DFT results

Crystal, Space group, Case, Functional, Remark, Result
Hf2TiC3, "P-3m1, #164", -, RPBE, -, D(E) averaged from about 0.4 eV below to about 0.4 eV above EF 0.148 states/eV per atom
Rh3Cu2Pd, "P-62m, #189", -, DFT-LDA, -, D(E) averaged from about 0.4 eV below to about 0.4 eV above EF 1.518 states/eV per atom; largest on-site spin moment 0.001 μB
A7 Sb, -, "substitutional As (AsSb), 6.25% As", GGA-PBE, "doubtful: the k-mesh, or the interpolation on it, may be too coarse", D(E) averaged from about 0.4 eV below to about 0.4 eV above EF 0.197 states/eV per atom
ReMoP2I2, "Pmc21, #26", -, r2SCAN+D3(BJ), -, D(E) averaged from about 0.4 eV below to about 0.4 eV above EF 0.491 states/eV per atom
Zr2CSi, "Pmc21, #26", -, r²SCAN, -, D(E) averaged from about 0.4 eV below to about 0.4 eV above EF 0.284 states/eV per atom
Cu3Ni3SeS5, "P3m1, #156", -, GGA-PBE, -, D(E) averaged from about 0.4 eV below to about 0.4 eV above EF 0.535 states/eV per atom
LiTi2O4, "I41/amd, #141", "neutral O vacancy (VO), 28-atom cell", DFT-LDA, -, D(E) averaged from about 0.4 eV below to about 0.4 eV above EF 0.405 states/eV per atom
Ba2LaAg3O7, Pmmm, "N substituting for O (site 1 of 4), 14.3% N", revPBE, -, D(E) averaged from about 0.4 eV below to about 0.4 eV above EF 0.484 states/eV per atom
NbWSe2Te2, "P3m1, #156", "As-on-Se substitution (AsSe) (next to 3 Nb), 25% As", r²SCAN, "doubtful: the average over energy may be far from the value at the Fermi level itself, and can even change the other way", D(E) averaged from about 0.4 eV below to about 0.4 eV above EF 0.427 states/eV per atom
PdSn4, "Ccce, #68", -, GGA-PBE, doubtful, D(E) averaged from about 0.4 eV below to about 0.4 eV above EF 0.448 states/eV per atom
YRu3AlSi, "P-6m2, #187", -, GGA-PBE, -, D(E) averaged from about 0.4 eV below to about 0.4 eV above EF 0.934 states/eV per atom
face-centered cubic Pt, -, -, DFT-LDA, doubtful, D(E) averaged from about 0.4 eV below to about 0.4 eV above EF 1.512 states/eV per atom
NiSi2, Fm-3m, -, r²SCAN, -, D(E) averaged from about 0.4 eV below to about 0.4 eV above EF 0.259 states/eV per atom
MnFe6Co, "Amm2, #38", -, r²SCAN, -, D(E) averaged from about 0.4 eV below to about 0.4 eV above EF 0.782 states/eV per atom; spin polarization near EF 3.24 %; largest on-site spin moment 2.697 μB
pyrite-type PtSb2, "Pa-3, #205", "Pb-on-Sb substitution (PbSb), 12.5% Pb", rev-vdW-DF2, -, D(E) averaged from about 0.4 eV below to about 0.4 eV above EF 0.387 states/eV per atom
Pt2GeSi, "P21/m, #11", "Bi-on-Si substitution (BiSi), 1 in 8", r²SCAN, -, D(E) averaged from about 0.4 eV below to about 0.4 eV above EF 0.262 states/eV per atom
Mo3ReS7Te, "P3m1, #156", "neutral Re on the Mo site (ReMo) (site 1 of 3), 36-atom cell", rev-vdW-DF2, -, D(E) averaged from about 0.4 eV below to about 0.4 eV above EF 0.373 states/eV per atom
Nb2CN, "Imm2, #44", "neutral C vacancy (VC), 32-atom cell", GGA-PBEsol, -, D(E) averaged from about 0.4 eV below to about 0.4 eV above EF 0.475 states/eV per atom
SnSb2Se2Te2, "R-3m, #166", "Ga-on-Sn substitution (GaSn), 1 in 4", DFT-LDA, -, D(E) averaged from about 0.4 eV below to about 0.4 eV above EF 0.402 states/eV per atom
TiNi2Al3, P-3m1, -, GGA-PBE, -, D(E) averaged from about 0.4 eV below to about 0.4 eV above EF 0.768 states/eV per atom
YTiSi, "P4/nmm, #129", "neutral interstitial H (H_i), 24-atom cell", GGA-PBE, -, D(E) averaged from about 0.4 eV below to about 0.4 eV above EF 0.970 states/eV per atom; spin polarization near EF -4.27 %; largest on-site spin moment 0.333 μB
PtPdGeSi, "Pm, #6", "neutral Ge vacancy (VGe) (next to 2 Pd, 4 Pt and 2 Si), 32-atom cell", DFT-LDA, -, D(E) averaged from about 0.4 eV below to about 0.4 eV above EF 0.257 states/eV per atom
1T-NbSe2, -, "Bi-on-Nb substitution (BiNb), 25% Bi", rSCAN, -, D(E) averaged from about 0.4 eV below to about 0.4 eV above EF 0.399 states/eV per atom
Cu2SnBi, "P-6m2, #187", "neutral Bi on the Cu site (BiCu), 32-atom cell", GGA-PBEsol, -, D(E) averaged from about 0.4 eV below to about 0.4 eV above EF 0.344 states/eV per atom
Hf2TaNbC4, "P2/m, #10", -, rev-vdW-DF2, -, D(E) averaged from about 0.4 eV below to about 0.4 eV above EF 0.288 states/eV per atom
W2MoGe2Si4, Fmm2, -, r2SCAN+SOC, -, D(E) averaged from about 0.4 eV below to about 0.4 eV above EF 0.131 states/eV per atom
MnFeCo6Si8, "R3, #146", -, GGA-PBEsol, -, D(E) averaged from about 0.4 eV below to about 0.4 eV above EF 0.631 states/eV per atom; spin polarization near EF -20.61 %; largest on-site spin moment 0.457 μB; FeCo3Si4–MnCo3Si4 mixing energy (R3 endmembers as reference) 1.215 meV per atom
Li2CdPd, Fm-3m, "neutral Li vacancy, 32-atom cell", r²SCAN, -, D(E) averaged from about 0.4 eV below to about 0.4 eV above EF 0.303 states/eV per atom
HfAl4NbC6, "C2/m, #12", -, r²SCAN, -, D(E) averaged from about 0.4 eV below to about 0.4 eV above EF 0.476 states/eV per atom
FeB-type HfSi, -, "neutral Si vacancy (VSi), 32-atom cell", r²SCAN, -, D(E) averaged from about 0.4 eV below to about 0.4 eV above EF 0.382 states/eV per atom
Heusler LaAg2In, -, -, GGA-PBE, -, D(E) averaged from about 0.4 eV below to about 0.4 eV above EF 0.468 states/eV per atom
Nb2MoN3, "Cmcm, #63", -, r²SCAN, -, D(E) averaged from about 0.4 eV below to about 0.4 eV above EF 0.326 states/eV per atom